In2Ga3P5 (R3m)
functional: DFT-PBEsol
harmonic average of the effective mass of holes over crystal directions: 0.206 m_e
shear modulus (VRH average): 41.66 GPa
VRH-averaged elastic modulus E: 105.6 GPa
elastic stiffness constant C11: 136.2 GPa
elastic stiffness constant C12: 45.90 GPa

Li7O2I3 (I4/mmm)
functional: DFT (LDA)
harmonic average of the effective mass of holes over crystal directions: 1.442 m_e

ordered In0.8Al0.2As0.4P0.6 (Imm2)
functional: SOGGA
harmonic average of the effective mass of holes over crystal directions: 0.119 m_e

Au2 Mg1 Se4 Si1 (Pmn21)
functional: DFT (r2SCAN)
remark: doubtful
harmonic average of the effective mass of holes over crystal directions: 0.615 m_e

ordered Hf0.5Ti1.5SiC3 (P3m1)
functional: r2SCAN-L
harmonic average of the effective mass of holes over crystal directions: 1.717 m_e

Mg2 Pb1 S3 (P-3m1)
functional: DFT-PBEsol
harmonic average of the effective mass of holes over crystal directions: 0.394 m_e
shear modulus (VRH average): 40.95 GPa
VRH-averaged elastic modulus E: 103.1 GPa
elastic stiffness constant C11: 116.3 GPa
elastic stiffness constant C12: 42.90 GPa

Ba4Zn2BiAsSb2 (Pm)
functional: DFT (r2SCAN)
remark: doubtful
harmonic average of the effective mass of holes over crystal directions: 0.364 m_e

AlGaSnI6 (R3)
functional: PBEsol+D3(BJ)
harmonic average of the effective mass of holes over crystal directions: 1.292 m_e
shear modulus (VRH average): 9.35 GPa
VRH-averaged elastic modulus E: 24.50 GPa
elastic stiffness constant C11: 40.07 GPa
elastic stiffness constant C12: 13.48 GPa
elastic stiffness constant C13: 14.19 GPa